First-principles data

Q: What does r2SCAN on HSE06 geometries give for Cd substituting for Hf in monoclinic HfO2 [P21/c, #14] (charge -1, spin 1/2, about C1 symmetry, nucleus: Cd with 7 O at 2.15 to 2.46 Å, part of the defect, 2.46 Å from the atom with the most spin) (remark: this charge is never the stable one; the isotropic part lacks core polarization)?
A: The isotropic ¹¹¹Cd hyperfine coupling a is 137 MHz and the axial ¹¹¹Cd hyperfine coupling b (A∥ = a + 2b) is -13.9 MHz.

Task: estimate the HSE06 result for the complex formed by C substituting for P and Cd substituting for In in InP (charge -1, spin 1/2, about C3v symmetry, nucleus: Cd with 3 P at 2.56 Å and 1 C at 2.67 Å, part of the defect, 2.67 Å from the atom with the most spin) (remark: the isotropic part lacks core polarization).
Answer: isotropic ¹¹¹Cd hyperfine coupling a 145 MHz and axial ¹¹¹Cd hyperfine coupling b (A∥ = a + 2b) -36.1 MHz